Computed values

ThPt₂Si₂ [P4/nmm, no. 129]
functional: r2SCAN
energy of formation: -1.19 eV per atom

Cu₂InGaTe₄ [I-42m, no. 121], (101)-oriented surface, top layer a half layer of In, then Te, from the bulk band edges
functional: r2SCAN+rVV10
ionization potential: 4.99 eV

K₂AuP [Cmcm, no. 63], V_K, in the growth environment that most promotes this defect
functional: r2SCAN+rVV10 with HSE06 band edges
remark: further charges may be stable
formation energy with Fermi level in mid gap: 0.44 eV

PdGeTe₄ [P2/m, no. 10]
functional: r2SCAN+rVV10
energy of formation: -0.17 eV per atom

AlP0.246As0.754 [F-43m], random alloy
functional: HSE06
calculated band gap: 2.10 eV

hexagonal La₂O₂S, neutral V_La, La-rich limit
functional: r2SCAN
defect formation energy: 11.50 eV

Ga1.75Al0.25Se3 [Cc], random alloy
functional: r2SCAN
volume: 25.2 Å³ per atom

Ba₂GaNbO₆ [Fm-3m, no. 225], N_O
functional: DD-RSH-CAM
transition level above valence band (+1/0): 2.29 eV
transition level below conduction band (+1/0): 3.54 eV
transition level above valence band (0/-1): 2.39 eV
transition level below conduction band (0/-1): 3.44 eV